Simulation summary

InGaPAs (R3m), -1% biaxial strain in the (0001) plane
functional: DFT (PBE)
out-of-plane strain normal to (0001): 0.492 %

YLa5O9 (No. 156), biaxial ε∥ = +1.2%, (0001) plane
functional: DFT (PBE)
out-of-plane strain normal to (0001): -1.443 %